First-principles data

Q: What does r²SCAN with semicore states give for an O atom (bonded to 4 Zn at 1.90 to 2.03 Å) in amorphous InGaZnO4 of low density (4.75 g/cm³) (defect-free, quenched sample 6) (remark: such values missed their lab check; a learned potential made the glass)?
A: The ¹⁷O QCC (C_Q) is 1.83 MHz.